First-principles data

- SrAg3 (space group Pnma): optB88-vdW (remark: doubtful: it includes the strain energy of another functional's geometry) formation energy -0.27 eV per atom
- Ag₂AsCs₄P (space group Amm2, orthorhombic): HSE formation energy -0.37 eV per atom
- ZrAg3 (space group P4/nmm): PET-MAD-S 1.6 (machine-learned potential) formation energy -0.03 eV per atom
- La₃Pb₄Pd₄ (space group Immm, orthorhombic): PET-OMAD-S (machine-learned potential) (remark: doubtful: it relaxed to a cell whose proportions differ from the given one's by over 8%) formation energy -0.62 eV per atom
- BaFSbTe₂ (space group C2/m, monoclinic): LAK (remark: doubtful: it includes the strain energy of another functional's geometry) formation energy -1.71 eV per atom
- Ba2La2CuAgO8 (space group Amm2): MACE-MPA-0 (machine-learned potential) formation energy -2.21 eV per atom
- La2PdNiBi2 (space group P-6m2): TM formation energy -0.76 eV per atom
- CrB2 (space group R-3m): HSE (remark: doubtful: it includes the strain energy of another functional's geometry) formation energy -0.06 eV per atom; vs measured: CrB2 (C32, hexagonal, P6/mmm): formation enthalpy -31 kcal/mol
- IrZn2Ge (space group P63/mmc): MACE-MPA-0 (machine-learned potential) formation energy -0.21 eV per atom
- CaGePdSi₂ (space group I4mm, tetragonal): SevenNet-0 (machine-learned potential) formation energy -0.48 eV per atom
- AgAuK₂Rb₂Sb₂ (space group Pm, monoclinic): HSE formation energy -0.50 eV per atom
- Zr3Ni4Zn2 (space group C2/m): r²SCAN formation energy -0.35 eV per atom
- Hg₃SSe₅Zn₃ (space group P3m1, trigonal): r²SCAN formation energy -0.50 eV per atom
- Ca₂NbO₆Sc (space group Fm-3m, cubic): HSE formation energy -3.17 eV per atom
- Hf₄S₉TaTe (space group P3m1, trigonal): rev-vdW-DF2 formation energy -1.50 eV per atom
- PuSi (plutonium monosilicide) (space group Pnma, orthorhombic): r²SCAN formation energy -0.75 eV per atom
- SrAlBi2 (space group P4/mmm): r²SCAN formation energy -0.29 eV per atom
- CdHgSeTe (space group P-4m2, tetragonal): r²SCAN formation energy -0.42 eV per atom
- Al₂Te₃ (dialuminum tritelluride) (space group I4₁md, tetragonal): PET-OMat-S (machine-learned potential) formation energy -0.44 eV per atom; vs measured: Al2Te3 (phase not stated): formation enthalpy -78 kcal/mol, or -0.676 eV/atom (298 K, combustion microbomb calorimetry)
- Al₄SSeTe₂ (space group R3m, rhombohedral): r²SCAN+D3(BJ) formation energy -0.62 eV per atom
- V2S3 (space group R-3c): mBEEF formation energy -0.89 eV per atom
- O₅RaSr₄ (space group C2/m, monoclinic): r²SCAN formation energy -2.89 eV per atom
- Ga₂LiSc₄Zn (space group P4/mmm, tetragonal): vdW-DF (remark: doubtful: it includes the strain energy of another functional's geometry) formation energy -0.43 eV per atom
- Ag₂CuSiTe₄ (space group I-42m, tetragonal): GGA-PBEsol formation energy -0.03 eV per atom